vdW-DF-cx predicts that KLiHgF6 in P312 (remark: without LO-TO splitting) has a highest zone-center phonon of 415 cm-1.

DFT (PBEsol) gives a neutral Ni vacancy (12-fold site) in ZrNi5As in P4/mmm (28-atom cell, from the pure elements) a formation energy of 1.6 eV.